Simulation summary

MS0 predicts that monoclinic BiIn (P2/m) (P2/m order with 42% unlike pairs) (remark: doubtful: it includes the strain energy of another functional's geometry) has a relative energy taking the P2/m atomic ordering with 50% unlike-species pairs as zero of 13.10 meV/atom.